| Crystal | Symmetry | Theory | Result |
|---|---|---|---|
| Ba$_2$Fe(BO$_3$)$_2$ | P$\bar{1}$ | HSE | largest sphere-integrated Fe moment magnitude 3.45 μ_B |
| TaV$_5$W$_4$ intermetallic | P4/mmm | r²SCAN | reflectivity at 450 nm 55 %; reflectivity at 550 nm 55 %; reflectivity at 633 nm 54 %; reflectivity at 650 nm 54 % |
| Y2SnSe | R-3m | r2SCAN+rVV10 | computed band-gap energy 0.00 eV |
| Y$_3$AsS$_6$ | Cmc2$_1$ | r²SCAN | ρ 3.71 g/cm3 |
| C$_{24}$H$_{18}$Cu$_2$I$_2$N$_4$O$_3$ | C2 | r2SCAN + spin-orbit coupling | magnitude of the valence-band spin splitting 9 meV; magnitude of the conduction-band spin splitting 0.00 meV |
| Ca$_2$AgWO$_6$ (calcium silver tungsten oxide) | P2$_1$/c | r²SCAN | energy above hull (E$_{hull}$) 77 meV/atom; cohesive energy (E$_{coh}$) 5.56 eV per atom; ρ 6.20 g/cm3; formation enthalpy with spin-orbit coupling -2.353 eV per atom |
| YCuGe (yttrium copper germanide) | P6$_3$/mmc | r²SCAN | ρλ product along the least favorable axis 64.7 ×10⁻¹⁶ Ω m² |
| Ca$_2$Sc$_2$Si$_2$O | I4/mmm | r²SCAN | plasma energy 1.32 eV; rms Fermi velocity ⟨v_F²⟩^(1/2) 3.78 ×10⁵ m/s; interconnect figure of merit ρλ 117 ×10⁻¹⁶ Ω m²; ω$_p$,min 1.09 eV; largest principal value of ω$_p$ 1.43 eV; ρλ along the most favorable axis 102 ×10⁻¹⁶ Ω m² |
| NaAlSeS | I212121 | r2SCAN shifted to the HSE06 gap | index of refraction along a at a wavelength of 589 nm 2.13; real part of the refractive index for E ∥ b at 589 nm 2.15; refractive index at 589 nm for light polarized along c 2.11 |
| VP$_2$O$_7$ | P2$_1$/c | r2SCAN+U shifted to the HSE06 gap | computed onset–gap separation (E$_{onset}$ − E$_{gap}$) 0.23 eV; direct-transition absorption onset at α = 10 × 10⁴ cm⁻¹ 4.04 eV; direct absorption coefficient at 589 nm 0.00 per μm; ideal solar cell efficiency for a 0.5 μm thick absorber with direct absorption only 5.7 % |
| NbPtCu intermetallic | P$\bar{6}$m2 | r²SCAN | Nb 4d PDOS at E$_F$ (states/eV/Nb atom) 1.12; Pt 5d PDOS at E$_F$ (states/eV/Pt atom) 0.34; Cu 3d PDOS at E$_F$ (states/eV/Cu atom) 0.11 |
| C$_{12}$H$_{10}$ClFN$_2$O$_2$ | P$\bar{1}$ | r2SCAN+rVV10 | computed smallest valence-to-conduction band separation at the same k-point 3.11 eV |
| ZrRh6Ge3P | P-6m2 | r²SCAN | formation energy from the elements -0.74 eV per atom |
| YPd3Ga4 | P4/mmm | r²SCAN | unscreened Drude plasma energy 6.44 eV; minimum Drude plasma frequency over polarization directions 5.10 eV; energy of the lowest-lying plasmon 13.49 eV; −ε$_1$/ε$_2$ at 633 nm 1.1; solar absorptance α$_s$ (opaque) 27 %; visible transmittance T$_{vis}$ at a film thickness of 10 nm 39 % |
| Zr$_2$PdGe$_2$ (zirconium palladium germanide) | C2/m | r²SCAN | G-modulus 66.4 GPa; tensile modulus 173 GPa; Poisson coefficient 0.31; ρ 8.02 g/cm3; modulus of hydrostatic compression 149 GPa; A^U 0.42 |
| Mn2PtN | Pmmn | r²SCAN | formation energy from the elements -0.56 eV per atom |